First-principles data

| crystal | system | theory | average length of the Si–N bonds [Å] | closest approach of nitrogen and hydrogen atoms in different molecules [Å] | closest approach of carbon and hydrogen atoms in different molecules [Å] | smallest intermolecular H–H separation [Å] |
|---|---|---|---|---|---|---|
| solid C20H28N8Si (SMILES Cc1cc(C)n([Si](n2nc(C)cc2C)(n2nc(C)cc2C)n2nc(C)cc2C)n1) | 4 formula units per primitive cell of the P-1 molecular crystal | rev-vdW-DF2 | 1.744 | 2.48 | 2.69 | 2.16 |